Computed values

Calculations on monoclinic Rb₂SrThS₄ in P2/m with r2SCAN+rVV10 yield a splitting of the top two valence bands of 0.06 eV.

With r²SCAN, we obtain for triclinic Ti₂ON₂ in P1 a splitting of the top two valence bands of 0.04 eV.

With r²SCAN, we obtain for lambda-neodymium orthoborate a splitting of the top two valence bands of 0.00 eV.

With r2SCAN+rVV10, we obtain for triclinic C₁₅H₂₃NO₅ in P1 a splitting of the top two valence bands of 0.80 eV.

With r²SCAN, we obtain for monoclinic BiMoO₄F in P2₁/c a splitting of the top two valence bands of 0.00 eV.

Calculations on monoclinic Cs₅BiMo₄O₁₆ in C2/c with r²SCAN yield a splitting of the top two valence bands of 0.00 eV.

With r2SCAN+rVV10, we obtain for orthorhombic SrLaAuTe₂S in Cmcm a splitting of the top two valence bands of 0.00 eV.

With r²SCAN, we obtain for monoclinic YMoN₃ in P2₁/m a splitting of the top two valence bands of 0.43 eV.

With r2SCAN+rVV10, we obtain for NaPb2SbBr8 in P2/m a splitting of the top two valence bands of 0.77 eV.

Calculations on rhombohedral BiMg₂GaO₆ in R3 with r²SCAN yield a splitting of the top two valence bands of 0.01 eV.

Calculations on C8H7ClO in P212121 with r2SCAN+rVV10 yield a splitting of the top two valence bands of 0.00 eV.

Calculations on monoclinic LiSrNpO₅ in C2/c with r²SCAN yield a splitting of the top two valence bands of 0.20 eV.

Calculations on monoclinic K₆Cl₅F in C2/m with r2SCAN+rVV10 yield a splitting of the top two valence bands of 0.00 eV.

Calculations on monoclinic RbGaS₂ in C2/c with r2SCAN+rVV10 yield a splitting of the top two valence bands of 0.00 eV.

With r²SCAN, we obtain for orthorhombic RbNb₃O₈ in Pmmn a splitting of the top two valence bands of 0.00 eV.

With r2SCAN+rVV10, we obtain for BaAl2S4 in Cccm a splitting of the top two valence bands of 0.00 eV.